DFT results

Crystal	System	Method	Remark	Shift in electron barrier height (positive if the EWF increases) [eV]
H interstitial in a TiN(111)/monoclinic HfO$_2$(001)/TiN(111) stack	embedded 2.8 Å in the electrode at interface 1, 6.3×10¹³ cm⁻²	r2SCAN	one site in one model; only its sign was checked against measurements	0.02